V3S4Se2 (space group P3m1) by LDA -> DOS within ~0.2 eV of E_F 0.766 states/eV per atom, spin polarisation near the Fermi level 6.64 %, maximum site-projected spin moment 0.465 Bohr magnetons
BaMg4Sn2Si (space group P4/mmm) by r2SCAN+SOC -> DOS within ~0.2 eV of E_F 0.157 states/eV per atom
Sm2ZnAl (space group P4/mmm) by HSE06 -> DOS within ~0.2 eV of E_F 0.619 states/eV per atom, spin polarisation near the Fermi level 22.75 %, maximum site-projected spin moment 5.305 Bohr magnetons
Sb2B3P4As (space group R3m) by GGA-PBEsol -> DOS within ~0.2 eV of E_F 0.260 states/eV per atom
Ga5Sn (space group Cmmm) by WC -> DOS within ~0.2 eV of E_F 0.429 states/eV per atom
TiCoAgCu (space group P4mm), under 6 GPa pressure by HSEsol -> DOS within ~0.2 eV of E_F 0.700 states/eV per atom, average v_F 2.747 10⁵ m/s
niobium disilicide (NbSi2) (space group Cmcm) by LDA -> DOS within ~0.2 eV of E_F 0.418 states/eV per atom
CdAl5 (space group P-1) by LDA (remark: doubtful: the cells may differ in a second way, such as a distortion that only some of them made, so their differences needn't come from the stated change) -> DOS within ~0.2 eV of E_F 0.342 states/eV per atom
BaAg4As2 (space group R-3m) by r2SCAN+rVV10 -> DOS within ~0.2 eV of E_F 0.090 states/eV per atom
Sc4PSe3 (space group Pm-3m), biaxially strained by -1% in the (111) plane by r²SCAN (remark: doubtful) -> DOS within ~0.2 eV of E_F 0.470 states/eV per atom
Sc2SbSe (space group P4/mmm), on the lattice of Sc2AsSe by LDA -> DOS within ~0.2 eV of E_F 0.376 states/eV per atom, average v_F 6.307 10⁵ m/s
CdAgBi (space group P6_3mc), in the SrAgBi lattice by PBEsol+SOC -> DOS within ~0.2 eV of E_F 0.283 states/eV per atom